Q: What does r2SCAN+rVV10 give for Rb3PrAc2Se6 in C2/m?
A: The atomic volume is 35 Å^3/atom.